Simulation summary

## yttrium indium selenide (YInSe₃) (space group R3m)
r2SCAN results
high-frequency dielectric constant: 6.92

## β-NaFeO2-type CdGeN₂
r2SCAN results
high-frequency dielectric constant: 6.10
min. optical phonon freq. (Γ point): 89 cm-1
highest zone-centre phonon wavenumber with the longitudinal-optical (LO) correction: 827 cm-1
mean polar phonon frequency: 325 cm-1

## B2 MgO
PBE0 results
high-frequency dielectric constant: 3.35
min. optical phonon freq. (Γ point): 122 cm-1
highest zone-centre phonon wavenumber with the longitudinal-optical (LO) correction: 639 cm-1
measured: MgO (Fm-3m): electronic permittivity = 2.95 (square of refractive index)

## lead titanium oxide (PbTi₂O₆) (space group C2/m)
r2SCANh results
high-frequency dielectric constant: 5.84
min. optical phonon freq. (Γ point): 104 cm-1
highest zone-centre phonon wavenumber with the longitudinal-optical (LO) correction: 838 cm-1